First-principles data

| Formula | Symmetry | System | Functional | Remark | Result |
|---|---|---|---|---|---|
| HfO2 | Pca21 | C on O's site, on the O site with 4 Hf neighbours at a mean 2.18 Å, net spin 1 μB at charge +5 and 0 μB at charge +4 | HSE06 | it has rearranged away from the named sites; one charge is never the lowest (negative U); an unsure charge correction; a lower structure may be missing; such values missed their lab check | 0 K emission peak width (FWHM) for capture of a CBM electron by the +5 charge state 0.65 eV |
| CuAl2 | I4/mcm, No. 140 | free-standing (110) slab, 3.11 nm thick,, 29 atomic layers, Al termination on both faces, as-cut d12 = 1.35 Å to the subsurface Al layer, ordered N overlayer on the top face, coverage 4.9 atoms nm⁻² | PBEsol on rescaled r2SCAN geometries | not checked against measurements | adsorption energy per N atom relative to ½ N2 (negative = bound, no ZPE) -0.87 eV |
| (OH + H)/Si(100)-(2×1) (one pair per dimer, all OH on one side of the row) | - | Cl atom (in Cl4Si2; bonded to Si; one of 4 alike) of the adsorbed product of the step O-H* + O-Si(SiCl3)Cl2* → (O)2Si(SiCl3)Cl* + HCl (earlier: Si2Cl6 binds at O-H and loses Cl as HCl; SiCl3 = trichlorosilyl), surface coverage 0.85 nm⁻² | r2SCAN ΔSCF on r2SCAN+rVV10 geometries | its lab check passed, but had no case like this; the surface is metastable, as it has a lower form; the product may have lower forms | Cl 2p3/2 binding energy (referenced to the vacuum level of the adsorbate-free surface, calibrated to one measured line) 204.82 eV |
| BCl3 adsorbed on bare Ru(10-10) | - | coverage 1.09 per nm², intact | r2SCAN+rVV10 | at best metastable, as a reacted form is lower in r2SCAN+rVV10 | shortest Cl-Ru bond length between adsorbate and surface 2.45 Å; shortest B-Ru bond length between adsorbate and surface 2.12 Å; largest change in d(B–Cl) from the free to the adsorbed molecule 0.291 Å |
| Si3Ge (P-4m2) doped with boron to 1.9×10²⁰ cm⁻³ (0.521% of the silicon sites) | - | ordered alloy, periodic array of neutral dopants, site next to 4 Si, undoped r2SCAN lattice, site symmetry -42m, no SOC | LAK on r2SCAN geometries | not checked against measurements; another form is close in energy, and other methods may prefer it | hole–dopant scattering potential (rms matrix element × cell volume) for states 0.40 Å⁻¹ apart and 0.08 eV from the band edge 100 eV Å³ |
| A-La2O3 | - | yttrium–hydrogen defect pair (Y_{La}–H_{i}), charge 0, spin 1/2, about Cs symmetry, nucleus: Y with 7 O at 2.24 to 2.74 Å, part of the defect, 4.8 Å from the atom with the most spin | HSE06 | this charge is never the stable one; the isotropic part lacks core polarization | ⁸⁹Y isotropic hyperfine coupling constant -3.35 MHz; ⁸⁹Y dipolar hyperfine coupling constant T (A∥ = A_iso + 2T) -0.41 MHz |
| rutile GeO2 | P42/mnm | Zn on Ge's site, charge +1, spin 3/2, about C2h symmetry, nucleus: O with 3 Ge at 1.88 to 1.90 Å, 4.8 Å from the atom with the most spin, mean of 2 alike | HSE06 | - | isotropic hyperfine interaction with the oxygen-17 nucleus -0.86 MHz; A_dip(¹⁷O) (A∥ = A_iso + 2A_dip) -1.76 MHz; nuclear quadrupole coupling constant of ¹⁷O 8.15 MHz; asymmetry parameter η 0.16; net spin within the atom's Voronoi cell 0.028 electrons; spin-up minus spin-down s occupation in the atom's PAW sphere 0.001 electrons |
| 4H-SiC | P63mc | B on C's site next to interstitial F, 4H polytype, charge +2, Cs symmetry, local vibrational mode: the highest of 2, mainly a stretch of F-B | r2SCAN | - | isotopic shift Δν in the harmonic approximation (¹⁰B relative to ¹¹B at the B atom of the defect) 33.9 cm⁻¹ |
| amorphous gallium zinc oxide with an atomic Ga:Zn ratio of 1:1 | - | H atom (neighbours Ga at 1.63 Å (which has 3 O), Zn at 1.90 Å (3 O); nearest O at 2.84 and 2.92 Å) at an O vacancy holding one H (charge +1; as H on metal; the missing O was bonded to 1 Ga and 2 Zn; nearest metals Ga at 1.7 Å, Zn at 2.0 Å, Zn at 2.2 Å, Zn at 2.9 Å and Zn at 3.8 Å) | HSE06 on r2SCAN geometries | such values missed their lab check, which had only other elements; a learned potential made the glass | electric quadrupole coupling constant C_Q of the ²H nucleus 0.068 MHz; electric field gradient asymmetry parameter 0.33 |
| (001)-oriented polar orthorhombic HfO2 (space group Pca2_1) between short-circuited (110)-oriented molybdenum electrodes | - | 8 cation planes thick, bcc Mo strained to fit the film, abrupt single-domain model, polarization counted from cubic fluorite, polarized from bottom to top, with one O moved from the film's outermost layer into the electrode at the top interface, one per 79 Å², neutral cell | r2SCAN+rVV10 | not checked against measurements | Bader electron transfer ΔN (defect → bottom-electrode atoms) 0.03; defect-induced Bader electron gain of the top electrode's own atoms -0.68; Q_Bader (moved O) -1.15 e; depth of the moved O beyond the electrode's interfacial metal plane 1.04 Å |
| Mo_W in free-standing monolayer 2H-WS2 under 2% biaxial compressive strain | - | - | dielectric-dependent range-separated hybrid r2SCAN | a charge is only barely stable; such values missed their lab check | E(0/−) - E_VBM 3.06 eV; E_CBM - E(0/−) 0.06 eV; defect level ε(0/-1) with respect to the vacuum level -3.30 eV |
| bare Rh(111) | - | reaction BH3 → BH2* + H* (dissociative adsorption), 0.99 nm² cell | r2SCAN+rVV10 | other bonds change too; r2SCAN+rVV10's magnetism here may be an artefact; the saddle covers only a later part of the step | zero-point vibrational energy (ZPVE) correction to the barrier height, measured from the adsorbed state -0.06 eV; zero-point vibrational contribution to the energy of the activated complex, relative to the separated reactants -0.05 eV |